## Sn₄Ge₄SeSTe₆ (Pm, no. 6)
DFT-HSE06 results
remark: doubtful: it includes the strain energy of another functional's geometry
mixing energy relative to Sn₂Ge₂STe₃ and Sn₂Ge₂SeTe₃ in the R3m structure: -0.173 meV/atom